DFT results

the (100) ZnLiKTe2 surface (I-4m2) (4.3 Å thick film) was studied in r2SCAN+D3(BJ)-ATM, where its electron affinity equals 2.37 eV.
The (001) surface of FeSeS (P213) (5.5 Å film) was studied in TASK, where its electron affinity equals 3.73 eV.